When V$_{2}$SnS$_{6}$ in C2/m (spins alternating (010) planes) is calculated with rev-vdW-DF2, the volume per atom is 19 Å³/atom. We ran PET-MAD-S 1.6 (machine-learned potential) on BePb$_{3}$S$_{4}$ in P4/mmm and found that its volume per atom is 25 Å³/atom.